According to r2SCAN+rVV10, an F atom (bonded to 3 In of the surface) of reacted MoF6 (split into F5MoO (with O from the slab, on In) and F (on In)) on fluorinated bixbyite In2O3(111), with 3.4 bridging F per nm² (coverage 0.56 per nm²) (remark: other products may be lower) has a d$_{min}$(F_ads–In_surf) of 2.17 Å, a longest F–In bond length to the surface of 2.35 Å and a vertical offset Δz from the highest non-H atom of the pre-adsorption surface of -1.2 Å.